First-principles data

rock-salt SnS (Fm-3m) | PET-OMat-S (machine-learned potential) | longitudinal wave velocity of the polycrystalline aggregate: 4.134 km s⁻¹ | transverse elastic wave velocity in the polycrystal: 2.202 km s⁻¹ | Θ_D (elastic): 250.4 K; vs experiment: SnS (Pnma): longitudinal speed of sound = 3.715 km/s (ultrasonic pulse echo), transverse speed of sound = 1701 m/s (ultrasonic pulse echo); SnS (orthorhombic, Pnma): Debye temperature = 270 K (80 K)
TlInNP (R3m), at 6 GPa | LDA | total DOS at the Fermi energy: 0.183 states/eV per atom
CdZn2O3 (cadmium zinc oxide) (Cm) | vdW-DF-C09 | calculated band gap: 0.29 eV
TlGaSSe, ultrathin sheet | PBE+D4 (remark: doubtful) | electron affinity (EA): 4.42 eV
TiMoS4 (P-6m2) | PBEsol | total DOS at the Fermi energy: 0.248 states/eV per atom
TaWS4 (tantalum tungsten sulfide) (P-6m2), (0001) biaxial strain, ε = -1.5% | PBE+D3(BJ) | a: 3.179 Å | c-axis length: 12.07 Å | ρ_calc: 7.747 g/cm³ | mean NN distance: 2.426 Å | shortest Ta–neighbor distance in the first coordination shell: 2.440 Å | largest Ta–ligand distance in the first coordination shell: 2.440 Å
CoNiC2O6 (R-3), +1.6% biaxial strain in the (10-10) plane | PBE | maximum spin magnetic moment on a single atom: 2.575 Bohr magnetons | E_strained − E_unstrained: 2.648 meV atom⁻¹ | average in-plane stress (tensile positive): 3.099 GPa
SnTiO2Te (Pmm2) | PBEsol | density of states within about 0.2 eV of the Fermi energy: 0.092 states/eV per atom